{"compound": "Ir(CH₂CHCH)(CO)₃(a) → Ir(CO)₃(a) + CH₂CHCH(a) on the iridium (211) surface", "method": "RPBE//rev-vdW-DF2", "remark": "this method puts whole depositions too far uphill", "reaction energy E_rxn, non-interacting separate adsorbates [eV]": -1.66}
{"compound": "clean TiN(100)", "system": "bis(cyclopentadienyl)dihydridomolybdenum adsorbed, 1.16 nm² cell, gas at 10 Pa", "method": "transition-state theory on rev-vdW-DF2//r2SCAN+rVV10", "remark": "not checked against measurements; crowded by its periodic images; the adsorbed molecule has a nearly broken bond", "log10 θeq of the intact molecule at 250 °C, neglecting reactions": 0.0}
{"compound": "bare Co(0001) surface", "system": "ordered monolayer of the phosphonic acid C8H19O3P (R-PO(OH)2 → RPO3* + H2, R = octyl), 3.17 molecules per nm², 1 per cell", "method": "r2SCAN+rVV10 on rev-vdW-DF2 geometries", "remark": "not checked against measurements; uncertain by about 0.2 μB", "FM slab spin moment difference, coated minus uncoated [μB per molecule]": 0.8}
{"compound": "solid Fe(C5H5)2", "system": "molecular crystal, space group P21/c, 2 formula units per primitive cell", "method": "rev-vdW-DF2", "remark": "this method missed its lab check on differences between like compounds", "Δ_subE_ZPE [kJ/mol]": -3.0}
{"compound": "CHNH(ads) → CH(ads) + NH(ads) on mixed-terminated (Al/Ir) IrAl(110)", "method": "rev-vdW-DF2", "remark": "not checked against measurements", "reaction energy E_rxn, non-interacting separate adsorbates [eV]": 0.29}
{"compound": "NH on NH-precovered Rh(111) (precoverage 7.9 nm⁻²)", "system": "1.01 nm² cell", "method": "RPBE//rev-vdW-DF2", "remark": "the same calculation in rev-vdW-DF2 missed its lab check on clean surfaces", "ΔE_form (ref. NH₃(g) and H₂(g)) [eV]": 1.93, "change in E_ads with respect to the pristine surface (positive = less strongly bound) [eV]": 1.66}
{"compound": "amorphous SiO₂ surface with an OH density of 4.1 nm⁻²", "system": "reaction O-H* + Hf(NMe2)4 → O-Hf(NMe2)3* + HNMe2 (Hf(NMe2)4 = tetrakis(dimethylamido)hafnium) at a full inhibitor layer of pivalic acid (bound by tBuCOOH + OH* → C5H9O2* + H2O; 2.8 per nm²), 1.45 nm² cell, gas at 10 Pa", "method": "transition-state theory on ωB97M-V//r2SCAN+rVV10", "remark": "not checked against measurements; an unconfirmed saddle; one patch of a glass that a learned potential made; the slab has a lower form; with estimated vibrations", "base-10 logarithm of the per-site net rate in s⁻¹ at 150 °C, assuming no competing reactions": -2.3, "base-10 logarithm of the per-site net rate in s⁻¹ at 250 °C, assuming no competing reactions": -3.3, "base-10 logarithm of the per-site net rate in s⁻¹ at 350 °C, assuming no competing reactions": -3.9}
{"compound": "Nb", "space_group": "#229", "system": "substitutional H (H_Nb) in the off-centre configuration", "method": "r2SCAN + defect scattering theory", "specific residual resistivity (dilute limit) [μΩ cm per at.%]": 4.96}
{"compound": "an O vacancy in amorphous In-Zn oxide (In:Zn = 1:1)", "system": "162-atom sample no. 3, Fermi level at the conduction band minimum, against ½O2", "method": "r²SCAN", "remark": "a learned potential made the glass; not checked against measurements; the neutral vacancy may ionise in a larger cell", "defect formation energy at the lowest-energy site, q = 0 [eV]": 2.77}
{"compound": "bare RuAl(110)", "system": "surface Ru atom (bonded to 6 Al and 4 Ru, and to Cl of the adsorbate; 0.1 Å above the adsorbate-free surface's top heavy atom; one of 2 alike) beside reacted SiH2Cl2 (split into ClSi (on Ru), 2 × H (on Ru) and Cl (on Al and Ru)), coverage 1.00 per nm²", "method": "r2SCAN ΔSCF on r2SCAN+rVV10 geometries", "remark": "its lab check passed, but had no case like this; other products may be lower", "Ru 3d5/2 BE shift from the substrate signal [eV]": 0.01, "initial-state contribution to the Ru 3d5/2 core-level shift relative to the substrate peak [eV]": 0.14, "Ru 3d5/2 XPS shift due to final-state effects, measured from the substrate's own peak [eV]": -0.13}
{"compound": "surface reaction SiI₃N(C(CH₃)(NCH₃))(CH₃)(ads) → SiI₂N(C(CH₃)(NCH₃))(CH₃)(ads) + I(ads) on RhSi(011) (MnP structure, Si termination, b < a < c)", "method": "harmonic transition-state theory on RPBE//rev-vdW-DF2", "log₁₀(k_−1/s⁻¹), reverse step, per site with θ = 1 for each reacting adsorbate, T = 300 °C": -2.4, "log10 of the probability of reaction per surface impingement from the gas at 300 °C": -13.2}
{"compound": "cleavage of free ZrCl₃(OSiH₃)⁺ into ZrCl₂(OSiH₃) and Cl with the charge retained on the Cl fragment", "method": "ωB97M-V//ωB97X-D3(BJ)", "remark": "not checked against measurements", "fragmentation energy at 0 K [eV]": 7.07}
{"compound": "TiAlN₂", "space_group": "#141", "system": "diffusion of nitrogen-site ruthenium via nitrogen vacancies, an ordered alloy", "method": "HSE06 on r2SCAN geometries", "remark": "not checked against measurements; a lower path may be missing; a hybrid on so coarse a k-mesh is unreliable in a metal; activation energies built on it missed their lab check", "migration barrier in all three dimensions [eV]": 4.03, "highest saddle-point energy for solute jumps, relative to the most stable solute–vacancy pair [eV]": 4.03}
{"compound": "amorphous InGaZnO_x (In/Ga/Zn molar ratio 3/1/2)", "system": "Ga atom (bonded to 4 O at 1.84 to 1.91 Å), defect-free, quenched sample 3", "method": "r²SCAN", "remark": "such values missed their lab check; a learned potential made the glass; the sign means little, as η is near 1", "⁷¹Ga quadrupole coupling C_Q (eQV_zz/h) [MHz]": -14.5, "asymmetry parameter of the nuclear quadrupole interaction": 0.94}
{"compound": "Ga dangling bond (backed by three N) with Si in place of the Ga near the interface of SiO2 on the polar faces of Al0.25Ga0.75N", "system": "0.6 Å into the Al0.25Ga0.75N from interface 1, the metal face, (0001), of Al0.25Ga0.75N against SiO2", "method": "TASK", "remark": "one site in one model; a metastable level in HSE06; the defect moves or rebonds away from this site; the same calculation in HSE06 missed its lab check", "ε(0/-1) − E_VBM, Al₀.₂₅Ga₀.₇₅N [eV]": 3.62}
{"compound": "free pair of neutral neon and tungsten atoms", "system": "lowest electronic state found, relative to the separate atoms", "method": "scalar-relativistic Hartree-Fock", "remark": "not checked against measurements; lacks spin-orbit coupling, which matters here", "interatomic potential at 2.4 Å [eV]": 0.623, "interatomic potential at 2.6 Å [eV]": 0.379, "interatomic potential at 2.8 Å [eV]": 0.232, "interatomic potential at 3 Å [eV]": 0.142}
{"compound": "bixbyite In2O3", "space_group": "Ia-3", "system": "Nb on In's site, C2-symmetric In site, charge +2, no free-carrier scattering, 1e20 defects/cm³", "method": "PBEsol (partly with r2SCAN force constants) + T-matrix and Boltzmann transport", "remark": "the same calculation in r2SCAN missed its lab check on dopants that give free carriers; the defect's scattering is probably a little low", "phonon thermal conductivity at room temperature with defect-induced force-constant changes but no mass difference [W m⁻¹ K⁻¹]": 11.7}
{"compound": "WS₂ monolayer on a polar CuGaP₂Se₆ monolayer", "system": "2×2 on 1×1 cells, the polar layer strained to fit, as the polar layer's dipole switches from away from WS2 to toward it", "method": "rev-vdW-DF2 with spin-orbit coupling", "remark": "not checked against measurements", "variation of the conduction band offset (CBO), taken as WS₂ minus the polar layer [eV]": -0.319, "relative electrostatic potential shift ΔV_avg (WS₂ atomic-site average minus polar-layer atomic-site average) [V]": 0.247}
{"compound": "gaseous GeCl3(OSiMe3)⁺", "system": "doublet, cation of: trichloro(trimethylsiloxy)germane", "method": "ωB97X-D3(BJ)", "center-to-ligand d_min(Ge–Cl) [Å]": 2.079, "maximum Ge–Cl distance (central atom to ligand) [Å]": 2.109, "germanium–oxygen distance [Å]": 1.783, "smallest ∠(Cl–Ge–Cl) [degrees]": 111, "maximum Cl-Ge-Cl angle [degrees]": 114, "smallest ∠(Cl–Ge–O) [degrees]": 105}
{"compound": "amorphous InGaZnO_x (In/Ga/Zn molar ratio 2/1/2)", "system": "O atom (bonded to 1 In and 3 Zn at 1.91 to 2.14 Å), defect-free, quenched sample 1", "method": "LAK on r2SCAN geometries", "remark": "such values missed their lab check; a learned potential made the glass", "¹⁷O quadrupolar coupling constant C_Q [MHz]": 1.51}
{"compound": "amorphous indium gallium oxide with an atomic In:Ga ratio of 1:2", "system": "Ga atom (bonded to 4 O at 1.85 to 1.86 Å), defect-free, quenched sample 1", "method": "HSE06 on r2SCAN geometries", "remark": "such values missed their lab check; a learned potential made the glass; the sign means little, as η is near 1", "⁷¹Ga quadrupole coupling C_Q (eQV_zz/h) [MHz]": -14.2}
{"compound": "interstitial O atom in the vicinity of the a-Al₂O₃/a-InGa₃Zn₂O₈ interface", "system": "6.4 Å into the amorphous InGa3Zn2O8 from interface 2, bonded to 1 O at charge +2, bonded to 1 Ga + 2 In + 1 Zn at charge -2", "method": "r²SCAN", "remark": "one site in one model; shallow levels aren't counted; the defect moves or rebonds away from this site", "stable charge state at the a-InGa₃Zn₂O₈ VBM [e]": 2, "stable charge state at the CBM of amorphous InGa₃Zn₂O₈ [e]": -2}
{"compound": "bare monoclinic HfO2(-111)", "system": "etch step ClF3(g) → ClF (on 1 O) + 2 F (each on 1 Hf) (ClF3 breaking its Cl-F bond), 1.31 nm² cell", "method": "HSE06-D3(BJ)//r2SCAN+rVV10", "remark": "not checked against measurements", "E_ads before reaction (negative = bound) [eV]": -0.96, "E(product) − E(separated reactants) [eV]": -3.82}
{"compound": "H-covered 4H-SiC(0001) with bilayer steps, apart from the reacting sites", "system": "reaction NH2* → NH* + H* (decomposition of an adsorbed fragment; the group's H moves to a surface C atom that is two bonds from its site) at two neighbouring atoms of a step's edge (C-NH2 and bare C), 2.62 nm² cell", "method": "HSE06-D3(BJ)//r2SCAN+rVV10 with a ωB97M-V cluster correction", "remark": "r2SCAN+rVV10 missed its lab check on barriers; the reference surface relaxed to a lower form", "E_act [eV]": 1.48, "activation energy for the back reaction [eV]": 1.83}
{"compound": "Cu", "space_group": "Fm-3m", "system": "in tension along [221], other stresses relaxed", "method": "r²SCAN", "remark": "this method missed its lab check", "ideal tensile strength (first maximum of the true stress) [GPa]": 6.83, "theoretical strength as a fraction of the modulus of elasticity E": 0.035}
{"compound": "Al₄Ca", "space_group": "#139", "system": "Ca_Al–V_Al defect complex", "method": "r²SCAN", "remark": "not checked against measurements", "complex binding energy (Al vacancy and Ca on Al's site, positive = bound) [eV]": 1.36}
{"compound": "[TiO(CH₄N₂O)(OH)₂(H₂O)₂] in aqueous solution", "system": "distorted octahedral, singlet, ligand bound by 1 carbonyl O; ligand, in any protonation state: urea", "method": "B3LYP-D4/C-PCM with no outer waters", "maximum harmonic frequency ω_max [cm^-1]": 3844}
{"compound": "amorphous InGaZnO_x (In/Ga/Zn molar ratio 10/1/1)", "system": "O atom (bonded to 2 In and 1 Ga; 2.34 Å from the defect) at an O vacancy holding two H (charge +2; as one H on metal and a hydroxyl; the missing O was bonded to 2 In, 1 Ga and 1 Zn; nearest metals In at 2.1 Å, Zn at 2.2 Å, In at 2.2 Å, Ga at 2.4 Å and Ga at 3.7 Å)", "method": "r²SCAN", "remark": "not checked against measurements; a learned potential made the glass; without the cell's charged background, about 0.2 eV higher per unit of positive charge; with the core hole its sign may differ", "initial-state O 1s core-level shift (CLS) from the mean O binding energy in the defect-free film [eV]": 0.22, "change in the atom's initial-state O 1s binding energy on introducing the defect [eV]": 0.58}
{"compound": "surface decomposition of SiClF₃* to SiF₃* + Cl* on the Si termination of TiSi₂(111) in the C54 phase", "method": "harmonic transition-state theory on RPBE//rev-vdW-DF2", "remark": "the reactant is unbound in this method, so this means little", "lg(k_fwd/s⁻¹) at 200 °C": 2.1, "lg(k_fwd/s⁻¹) at 300 °C": 3.9, "lg(k_fwd/s⁻¹) at 400 °C": 5.1}
{"compound": "amorphous Al₂O₃ surface with an OH density of 7.2 nm⁻²", "system": "reaction O-[C4H12NSi]* + HfCl4 → O-HfCl3* + [C4H12NSi]Cl at a full inhibitor layer of bis(dimethylamino)dimethylsilane (bound by SiMe2(NMe2)2 + H* → SiC4H12N* + C2H7N; 1.8 per nm²), less one molecule per cell,, 1.11 nm² cell", "method": "r2SCAN+rVV10", "remark": "an unconfirmed saddle; one patch of a glass that a learned potential made; the slab has a lower form", "Bader partial charge on the reacting O atom in the transition-state structure [e]": -1.43, "Bader partial charge on the reacting Si atom in the transition-state structure [e]": 2.95, "Bader partial charge on the reacting Hf atom in the transition-state structure [e]": 2.50, "Bader partial charge on the reacting Cl atom in the transition-state structure [e]": -0.74}
{"compound": "Hf₀.₅Zr₀.₅O₂ + 9.38 at.% Be (cation basis), orthorhombic Pbca, antipolar, with 4.69% of O sites empty to balance the dopant charge", "system": "stress-free, one quasi-random Zr15Hf14Be3O61 cell", "method": "r2SCAN+rVV10", "remark": "not checked against measurements", "shortest pseudocubic lattice parameter [Å]": 5.044, "intermediate axis length of the pseudocubic unit cell [Å]": 5.067, "largest pseudocubic lattice parameter [Å]": 5.199}
{"compound": "N-covered Ru(0001) surface (atomic N adlayer)", "system": "1.02 nm² cell", "method": "harmonic free energies on rev-vdW-DF2", "remark": "rough, and ignores reactions", "equilibrium surface coverage at 200 °C under 10 Pa of N₂ [per nm²]": 3.9, "equilibrium surface coverage at 300 °C under 10 Pa of N₂ [per nm²]": 3.9, "equilibrium surface coverage at 400 °C under 10 Pa of N₂ [per nm²]": 3.9}